Sr2Ni4Ga3Si (P-4m2) was studied in r²SCAN, where its electric field gradient Vzz at Sr equals 0.04 ×10²¹ V/m², its ηQ(Sr) equals 0.00, its size of the Sr NMR quadrupolar coupling CQ equals 0.314 MHz, its maximum strontium nuclear quadrupole resonance (NQR) frequency equals 0.052 MHz, its electric field gradient Vzz at Si equals -2.39 ×10²¹ V/m² and its ηQ(Si) equals 0.00.

Sr6RhAg2 (P21/c) was studied in r²SCAN, where its electric field gradient Vzz at Rh equals 1.13 ×10²¹ V/m², its ηQ(Rh) equals 0.65, its electric field gradient Vzz at Ag equals 3.14 ×10²¹ V/m² and its ηQ(Ag) equals 0.58.

MnNbS4 (C2/m) was studied in r²SCAN+rVV10, where its electric field gradient Vzz at Mn equals 2.26 ×10²¹ V/m², its ηQ(Mn) equals 0.11, its size of the Mn NMR quadrupolar coupling CQ equals 18.1 MHz, its maximum manganese nuclear quadrupole resonance (NQR) frequency equals 5.41 MHz, its electric field gradient Vzz at Nb equals 5.79 ×10²¹ V/m² and its ηQ(Nb) equals 0.29.

Within r²SCAN, Li5NIBr (Imm2) is found to have an electric field gradient Vzz at N of 1.05 ×10²¹ V/m², a ηQ(N) of 0.86, a size of the N NMR quadrupolar coupling CQ of 0.520 MHz, a maximum nitrogen nuclear quadrupole resonance (NQR) frequency of 0.502 MHz, an electric field gradient Vzz at I of 5.81 ×10²¹ V/m² and a ηQ(I) of 0.14.

Within r²SCAN+U+rVV10, RbSrCrCl6 (P-31c) is found to have an electric field gradient Vzz at Rb of -0.67 ×10²¹ V/m², a ηQ(Rb) of 0.00, a size of the Rb NMR quadrupolar coupling CQ of 2.15 MHz, a maximum rubidium nuclear quadrupole resonance (NQR) frequency of 1.08 MHz, an electric field gradient Vzz at Sr of 4.62 ×10²¹ V/m² and a ηQ(Sr) of 0.00.

La9In2Al (P4/mmm) was studied in r²SCAN, where its electric field gradient Vzz at In equals 0.83 ×10²¹ V/m², its ηQ(In) equals 0.00, its size of the In NMR quadrupolar coupling CQ equals 15.5 MHz, its maximum indium nuclear quadrupole resonance (NQR) frequency equals 2.58 MHz, its electric field gradient Vzz at Al equals -0.27 ×10²¹ V/m² and its ηQ(Al) equals 0.00.

C10H7ClO (Pna21) was studied in r²SCAN+rVV10, where its electric field gradient Vzz at O equals 14.4 ×10²¹ V/m², its ηQ(O) equals 0.75, its size of the O NMR quadrupolar coupling CQ equals 8.89 MHz, its maximum oxygen nuclear quadrupole resonance (NQR) frequency equals 2.45 MHz, its electric field gradient Vzz at Cl equals 34.6 ×10²¹ V/m² and its ηQ(Cl) equals 0.10.

Bi2CuTiO6 (P21/c) was studied in r²SCAN+U, where its electric field gradient Vzz at Bi equals 15.7 ×10²¹ V/m², its ηQ(Bi) equals 0.76, its size of the Bi NMR quadrupolar coupling CQ equals 160 MHz, its maximum bismuth nuclear quadrupole resonance (NQR) frequency equals 25.4 MHz, its electric field gradient Vzz at Cu equals -18.1 ×10²¹ V/m² and its ηQ(Cu) equals 0.10.

YNi4Sb2 (P42/mnm) was studied in r²SCAN, where its electric field gradient Vzz at Sb equals 12.7 ×10²¹ V/m², its ηQ(Sb) equals 0.69, its size of the Sb NMR quadrupolar coupling CQ equals 167 MHz and its maximum antimony nuclear quadrupole resonance (NQR) frequency equals 46.6 MHz.

Hf4NiSi (P4/mcc) was studied in r²SCAN, where its electric field gradient Vzz at Hf equals 9.90 ×10²¹ V/m², its ηQ(Hf) equals 0.21, its size of the Hf NMR quadrupolar coupling CQ equals 807 MHz, its maximum hafnium nuclear quadrupole resonance (NQR) frequency equals 172 MHz, its electric field gradient Vzz at Ni equals 1.32 ×10²¹ V/m² and its ηQ(Ni) equals 0.00.

Y3CuGa2Al3 (P-62m) was studied in r²SCAN, where its electric field gradient Vzz at Y equals -4.57 ×10²¹ V/m², its ηQ(Y) equals 0.40, its electric field gradient Vzz at Cu equals 0.16 ×10²¹ V/m², its ηQ(Cu) equals 0.00, its size of the Cu NMR quadrupolar coupling CQ equals 0.868 MHz and its maximum copper nuclear quadrupole resonance (NQR) frequency equals 0.434 MHz.

Cs2TlAgBr4 (Cmcm) was studied in r²SCAN+rVV10, where its electric field gradient Vzz at Ag equals -8.29 ×10²¹ V/m² and its ηQ(Ag) equals 0.75.